Calculated properties

With vdW-DF2, we obtain for YNbSi (I4/mmm) (remark: doubtful: it includes the strain energy of another functional's geometry) a formation enthalpy of -0.47 eV/atom.